First-principles data

CdGaPS [R3m], S_P, in the growth that favours it most | r2SCAN with HSE06 band edges | formation energy with Fermi level in mid gap 0.10 eV